First-principles data

## orthorhombic lanthanum tungsten nitride (La2WN4) (Fddd)
r2SCAN+D3(BJ) results
lowest zone-centre optic mode frequency (negative when imaginary): 61.04 cm-1
ε∞ (isotropic average): 6.510
orientationally averaged refractive index in the long-wavelength limit: 2.551

## La4N2S3 (C2/c)
DFT (r2SCAN) results
lowest zone-centre optic mode frequency (negative when imaginary): 69.45 cm-1

## monoclinic strontium thorium silver sulfide (Sr2ThAg2S5) (C2/m)
DFT (PBEsol) results
lowest zone-centre optic mode frequency (negative when imaginary): 48.41 cm-1
ε∞ (isotropic average): 6.770
orientationally averaged refractive index in the long-wavelength limit: 2.602

## orthorhombic intermetallic NbPt2 (Immm), ε_[010] = +2%, uniaxial
DFT (r2SCAN) results
lowest zone-centre optic mode frequency (negative when imaginary): 99.95 cm-1

## monoclinic intermetallic Nb10CoRh (C2/m), -3% isotropic strain within the (100) plane
DFT (r2SCAN) results
lowest zone-centre optic mode frequency (negative when imaginary): 79.41 cm-1

## tetragonal ordered Hf0.5Zr0.5O2 (P-4m2), +3% shear, axes [001] and [110]
DFT (PBEsol) results
lowest zone-centre optic mode frequency (negative when imaginary): 101.0 cm-1
directionally averaged lattice thermal conductivity κL at 300 K: 3.761 W/(m K)
phonon thermal conductivity perpendicular to the c-axis at 300 K: 4.068 W/(m K)
lattice thermal conductivity in the c direction at 300 K: 3.146 W/(m K)
mean phonon thermal conductivity κph at 300 K, excluding phonon-isotope scattering: 3.765 W/(m K)

## orthorhombic Ga2AlNAs2 (Imm2), +2.25% axial strain along [100] at fixed cross-section
GAM results
lowest zone-centre optic mode frequency (negative when imaginary): 73.41 cm-1

## trigonal ordered Sn0.5Ge0.5 (P3m1), (11-20)-plane biaxial strain: +1.5%, cell clamped out of plane
MACE-MPA-0+D3(BJ) (machine-learned potential) results
lowest zone-centre optic mode frequency (negative when imaginary): 34.47 cm-1